Within DFT (PBE), tetragonal ordered Ge0.5Si0.5O2 (I-4, tetragonal) (biaxial ε_∥ = +1.2%, (110) plane) is found to have a calculated E_g (direct) of 5.268 eV. Experimentally, CdO (rock salt, Fm-3m) has a smallest direct gap of 2.3 eV. Within PBEsol0, cubic CdO (F-43m, cubic) is found to have a calculated E_g (direct) of 1.586 eV. Hf2Sn2S5Se3 (Pm) was studied in HSEsol, where its calculated E_g (direct) equals 1.274 eV. LuCl3 (P63/m) was studied in DFT (PBEsol), where its calculated E_g (direct) equals 3.752 eV.